Simulation summary

| compound | symmetry | system | functional | remark | result |
|---|---|---|---|---|---|
| MoCuAl2 | P4/mmm | +1.2% biaxial strain in the (100) plane | r²SCAN | - | reflectance at 589 nm 44.59 %; refractive index at 589 nm 3.171; extinction coefficient at 589 nm 2.343; refractive index at 193 nm 2.082; extinction coefficient at 193 nm 2.585 |
| Zr2WSi2 | P4/mbm | - | LAK | - | reflectance at 589 nm 50.10 %; refractive index at 589 nm 3.515; extinction coefficient at 589 nm 2.791; refractive index at 193 nm 2.191; extinction coefficient at 193 nm 1.998 |
| Ir$_4$HgGa$_3$ | P4/mmm, #123 | constrained to the Ir$_4$ZnGa$_3$ lattice | SCAN+rVV10 | - | reflectance at 589 nm 48.40 %; refractive index at 589 nm 3.132; extinction coefficient at 589 nm 2.684; refractive index at 193 nm 2.398; extinction coefficient at 193 nm 1.541 |
| NiAu$_2$ | Cmmm, #65 | ordered Cmmm structure | r²SCAN | - | reflectance at 589 nm 62.68 %; refractive index at 589 nm 2.558; extinction coefficient at 589 nm 3.842; refractive index at 193 nm 1.432; extinction coefficient at 193 nm 1.603 |
| Ti$_3$Fe$_4$Ga | P4/mmm, #123 | - | AM05 | - | reflectance at 589 nm 60.61 %; refractive index at 589 nm 4.611; extinction coefficient at 589 nm 3.917; refractive index at 193 nm 1.084; extinction coefficient at 193 nm 2.267 |
| Mo$_2$FeB$_2$ | P4/mbm, #127 | under biaxial strain of +0.8% in the (110) plane | r²SCAN | - | reflectance at 589 nm 56.60 %; refractive index at 589 nm 3.329; extinction coefficient at 589 nm 3.456; refractive index at 193 nm 1.976; extinction coefficient at 193 nm 2.583 |
| HfB12 | Fm-3m | - | GGA-PBEsol | - | reflectance at 589 nm 23.59 %; refractive index at 589 nm 1.929; extinction coefficient at 589 nm 1.233; refractive index at 193 nm 2.252; extinction coefficient at 193 nm 1.643 |
| W$_4$IrPtNi$_2$Al$_8$ | Fmm2, #42 | - | r²SCAN | - | reflectance at 589 nm 55.49 %; refractive index at 589 nm 3.049; refractive index at 193 nm 1.969; extinction coefficient at 193 nm 2.142 |
| CV2 | Pbcn | at 10 GPa | r²SCAN | doubtful: two programs disagree under PBEsol | reflectance at 589 nm 57.07 %; refractive index at 589 nm 3.831; extinction coefficient at 589 nm 3.515 |
| AgPdNiGa | Pmmm, #47 | - | r²SCAN | - | reflectance at 589 nm 61.86 %; refractive index at 589 nm 2.726; extinction coefficient at 589 nm 3.835; refractive index at 193 nm 1.407; extinction coefficient at 193 nm 1.635 |
| NbCu$_3$ | Fm$\bar{3}$m, #225 | - | TM | - | reflectance at 589 nm 54.36 %; refractive index at 589 nm 2.792; extinction coefficient at 589 nm 3.177; refractive index at 193 nm 1.503; extinction coefficient at 193 nm 2.355 |
| Lu$_3$ScSb$_4$ | Pm$\bar{3}$m, #221 | +3% uniaxial deformation along [111] | LDA | - | reflectance at 589 nm 44.32 %; refractive index at 589 nm 3.599; extinction coefficient at 589 nm 2.169; refractive index at 193 nm 1.535; extinction coefficient at 193 nm 2.061 |
| Rb$_2$TeO$_2$F$_4$ | I4/m, #87 | -1.5% uniaxial deformation along [100] | GGA-PBEsol | - | reflectance at 589 nm 5.615 %; refractive index at 589 nm 1.621; extinction coefficient at 589 nm 0.000; refractive index at 193 nm 1.510; extinction coefficient at 193 nm 0.162 |
| Ge3SSe4Te | P3m1, #156 | - | r²SCAN+D3(BJ) | - | reflectance at 589 nm 30.51 %; refractive index at 589 nm 2.983; extinction coefficient at 589 nm 1.143; refractive index at 193 nm 1.679; extinction coefficient at 193 nm 2.848 |
| Cu$_2$InAlSe$_4$ | Ama2, #40 | - | SCAN | - | reflectance at 589 nm 26.71 %; refractive index at 589 nm 3.007; extinction coefficient at 589 nm 0.596; refractive index at 193 nm 2.293; extinction coefficient at 193 nm 2.011 |
| BaK2O4Pt | I-4m2, #119 | - | r²SCAN | doubtful: two programs disagree under PBEsol | reflectance at 589 nm 19.86 %; refractive index at 589 nm 1.298; extinction coefficient at 589 nm 1.095 |